DFT results

| Formula | Space group | Method | Reflectance at 450 nm [%] | Reflectance at 550 nm [%] | Reflectance at 633 nm [%] | Reflectance at 650 nm [%] |
|---|---|---|---|---|---|---|
| Ti2MoSi6 | C222 | r2SCAN meta-GGA | 48 | 49 | 44 | 44 |